DFT results

ωB97M-V//ωB97X-D3(BJ) run on gaseous BH2(AsH3), name: (arsine)dihydridoboron finished: As 4p character of the excess-electron orbital in the rearranged anion = 74 %, B 2p character of the excess-electron orbital in the rearranged anion = 12 %, H 1s character of the excess-electron orbital in the rearranged anion = 8 %, As 4s character of the excess-electron orbital in the rearranged anion = 4 %, excess-electron orbital RMS radius, rearranged anion = 1.8 Å